First-principles data

crystal	space group	system	functional	remark	result
SiN	Pnnm	-	r²SCAN	-	volume per atom 12 Å³ per atom
Cd2Mg3ZnS6	P1	-	r²SCAN	-	lowest optical-branch frequency at the BZ center (negative for an imaginary mode) 56.01 1/cm; relative permittivity εr (electronic contribution, averaged over directions) 4.522; mean long-wavelength refractive index 2.127
Cu3Au-type TiIr3	-	5 GPa	CHGNet 0.3.0 (machine-learned potential)	without LO-TO splitting	ω_max(Γ) 156 1/cm
tetragonal ZrNbGe2Sb2	P4mm, tetragonal	-1% biaxial strain parallel to (001)	r²SCAN	-	volume per atom 20 Å³ per atom